Calculated properties

KH2PO3S (space group Cm); r²SCAN; mean Bader basin volume (K) 20.7 Å³; mean Bader basin volume (H) 1.2 Å³; mean Bader basin volume (P) 4.5 Å³; mean Bader basin volume (O) 16.9 Å³; mean Bader basin volume (S) 36.4 Å³
BaPdCuSn2 (space group P4/nmm); r²SCAN; mean Bader basin volume (Ba) 26.2 Å³; mean Bader basin volume (Pd) 24.3 Å³; mean Bader basin volume (Cu) 18.4 Å³; mean Bader basin volume (Sn) 25.6 Å³
MgAg2Al (space group P4/mmm); r²SCAN; mean Bader basin volume (Mg) 5.7 Å³; mean Bader basin volume (Ag) 24.3 Å³; mean Bader basin volume (Al) 12.9 Å³
IrIn2Sn (space group Cmcm); r²SCAN; mean Bader basin volume (Ir) 23.4 Å³; mean Bader basin volume (In) 19.9 Å³; mean Bader basin volume (Sn) 21.5 Å³
RuIr (space group Pmma); r²SCAN; mean Bader basin volume (Ru) 12.8 Å³; mean Bader basin volume (Ir) 14.9 Å³
(HBr)2(Se2Br2) (space group P1); r2SCAN+rVV10; mean Bader basin volume (H) 5.2 Å³; mean Bader basin volume (Se) 27.0 Å³; mean Bader basin volume (Br) 37.6 Å³
Nb3Te4Se2 (space group P3m1); r2SCAN+rVV10; mean Bader basin volume (Nb) 15.3 Å³; mean Bader basin volume (Te) 33.4 Å³; mean Bader basin volume (Se) 30.4 Å³
K2Li2USe4 (space group C2/m); r2SCAN+rVV10; mean Bader basin volume (K) 22.1 Å³; mean Bader basin volume (Li) 3.6 Å³; mean Bader basin volume (U) 20.9 Å³; mean Bader basin volume (Se) 40.1 Å³
Zn4MnO5 (space group P3m1); r2SCAN+U; mean Bader basin volume (Zn) 10.6 Å³; mean Bader basin volume (Mn) 11.6 Å³; mean Bader basin volume (O) 13.4 Å³
TlInGaBr3 (space group P21/m); r2SCAN+rVV10; mean Bader basin volume (Tl) 32.8 Å³; mean Bader basin volume (In) 28.5 Å³; mean Bader basin volume (Ga) 19.8 Å³; mean Bader basin volume (Br) 35.4 Å³
L12 Fe3Ge; r²SCAN; mean Bader basin volume (Fe) 11.4 Å³; mean Bader basin volume (Ge) 15.1 Å³
CrO(PO4) (space group P-1); r2SCAN+U+rVV10; mean Bader basin volume (Cr) 7.0 Å³; mean Bader basin volume (P) 2.8 Å³; mean Bader basin volume (O) 15.1 Å³
CaNi3 (space group R-3m); r²SCAN; mean Bader basin volume (Ca) 12.4 Å³; mean Bader basin volume (Ni) 14.8 Å³
PdP4F12 (space group I-43m); r2SCAN+rVV10; mean Bader basin volume (Pd) 24.3 Å³; mean Bader basin volume (P) 9.9 Å³; mean Bader basin volume (F) 16.2 Å³
Pd3Zn2In2 (space group C2/m); r²SCAN; mean Bader basin volume (Pd) 18.5 Å³; mean Bader basin volume (Zn) 13.4 Å³; mean Bader basin volume (In) 16.7 Å³
TiP4O12 (space group Pbcn); r²SCAN; mean Bader basin volume (Ti) 6.8 Å³; mean Bader basin volume (P) 2.9 Å³; mean Bader basin volume (O) 16.9 Å³